First-principles data

formula; symmetry; system; functional; ionization energy [eV]
YBO3(1 0 0) surface; No. 63; YBO3 termination above O, from the bulk band edges; HSE; 7.24
lithium barium rhenium nitride LiBa2ReN4; No. 11; (0 0 1) facet, Ba termination above LiN, from the bulk band edges; HSE; 3.61
copper tin iridium sulfide CuSnIrS4; No. 74; (1 0 3) facet, 2 S termination above Cu, SnIr2 and 2 S, from the bulk band edges; HSE; 5.64
Rb2S5; P212121; (001) surface, ending in Rb over S, from the bulk band edges; HSE; 4.14